First-principles data

crystal  case  functional  remark  per-cell infrared absorption intensity for light polarized normal to the surface [km/mol]
OH-terminated α-cristobalite SiO$_2$(101) with 4.9 single Si-OH groups per nm²  band of the Mo-O stretch of O bonded to Mo and Si (mixed with the Si-O stretch of O bonded to Mo and Si; one mode per cell) at the reacting site after the step O-MoCl4* + SiH4 → O-MoHCl3* + SiH3Cl (earlier: MoCl5 binds at O-H and loses Cl as HCl), simulation cell of 1.6 nm²  rev-vdW-DF2  not checked against measurements; the product may have lower forms  450